{"formula": "Ce2CdN2Se2(103) slab", "sg": "P42/nmc", "xc": "DFT (r2SCAN)", "surface energy per unit area [J/m^2]": 0.8}
{"formula": "TlAl2As3", "sg": "Cc", "case": "wavelength: 630, thickness: 600, diameter: 10, bias: 0.5, gap: HSE06, bands: semilocal", "xc": "AMSET (on r2SCAN's bands)", "electron mobility in the photodiode [cm2/V·s]": 1657.7, "hole mobility in the photodiode [cm2/V·s]": 98.6}
{"formula": "CaCeAs2", "sg": "R-3m", "xc": "hybrid DFT (HSE06)", "theoretical smallest direct band-gap energy E_g,dir [eV]": 1.54}
{"formula": "cadmium selenide", "sg": "Pa-3", "case": "wavelength: 630, thickness: 500, diameter: 5, bias: 0, gap: HSE06, bands: semilocal", "xc": "HSE06, with r2SCAN's spin-orbit correction", "theoretical photodiode E_g [eV]": 0.76}
{"formula": "tetragonal zircon bismuth vanadate", "sg": "I41/amd", "xc": "r2SCAN+rVV10", "E_f [eV/atom]": -2.2}
{"formula": "K2Co4AsTe3", "sg": "Amm2", "xc": "DFT (r2SCAN)", "bulk elastic modulus [GPa]": 32}
{"formula": "ruthenium tetraphosphide(10-3) slab", "sg": "C2/c", "xc": "DFT (r2SCAN)", "surface energy per unit area [J/m^2]": 1.3}
{"formula": "V3AlH(101) slab", "sg": "P42/mnm", "xc": "DFT (r2SCAN)", "surface energy per unit area [J/m^2]": 2.2}